Calculations on RbAu3Si (space group R3m) ((11-20) biaxial strain, ε = +1%) with PET-OMat-S (machine-learned potential) yield a strain energy of 1.157 meV per atom and a mean in-plane stress (negative in compression) of 0.764 GPa.

Calculations on TaPt (space group Cmcm) ((010) biaxial strain, ε = -3%) with EAM (force field) yield a strain energy of 27.49 meV per atom and a mean in-plane stress (negative in compression) of -8.903 GPa.

With SevenNet-l3i5 (machine-learned potential), we obtain for MgZn4SSe4 (space group I-4m2) (uniaxial ε_[001] = +2%, ε⊥ = 0) a strain energy of 2.279 meV per atom and an axial stress under uniaxial loading (tensile positive) of 1.540 GPa.

With PET-OMat-S+D3(BJ) (machine-learned potential), we obtain for WAlO4 (space group C2/m) (biaxially strained by +1% in the (010) plane, cell otherwise fixed) (remark: doubtful) a strain energy of 3.490 meV per atom and a mean in-plane stress (negative in compression) of 5.191 GPa.